First-principles data

Q: What does r2SCAN+D3(BJ) give for 1T-vanadium disulfide?
A: The density of electronic states g(E) within roughly 0.4 eV on either side of the Fermi level is 0.573 states/eV per atom, the degree of spin polarisation around EF is 67.41 % and the maximum site-projected spin moment is 1.121 μ_B.